According to PBE+U, orthorhombic cesium cobalt hafnium oxide (CsCoHfO4) (Imm2, orthorhombic) has a length of lattice vector a of 6.158 Å, a b-axis length of 9.376 Å and a unit-cell parameter c of 10.42 Å. At the r²SCAN level, a sheet of ordered In0.5Ga0.5S (remark: doubtful) shows an E_vac − E_VBM of 6.78 eV.